Calculated properties

We ran r2SCAN+rVV10 on regular Si–Si pair bond in the near-interface region of SiO2 on Si(001) (0.2 Å into the amorphous SiO2 from interface 2, total charge 0, reaction: Si-Si + HCl → Si-Cl + H-Si) (remark: one path at one site in one model; an end point may not be fully relaxed; the path dips below its end; not checked against measurements) and found that its EFS relative to neutral site + HCl(g) is 1.67 eV.